SevenNet-l3i5 (machine-learned potential) gives Pt on the Ir site in RhIrB2O6 (space group #148) (sublattice concentration 1/4) a substitutional energy of 0.64 eV.
GW (G0W0@r2SCAN) predicts that Sr on the Ba site in Ba4O3 (space group #215) (sublattice concentration 1/16) has a calculated widest gap in the density of states around EF of 0.867 eV and a calculated occupied-unoccupied gap of 0.247 eV.